Computed values

## defect complex of an oxygen vacancy and an added nitrogen atom near the a-HfO₂/a-In₂O₃ heterointerface, z = 1.3 Å into amorphous In₂O₃, with z = 0 at interface 1
TASK results
remark: one site in one model; shallow levels aren't counted; the passivant doesn't stay bonded at the defect; the defect moves or rebonds away from this site; includes a wider rearrangement of the stack; a more oxidized form may be more stable
stable charge state q at E_F = E_V (amorphous In₂O₃): 5 e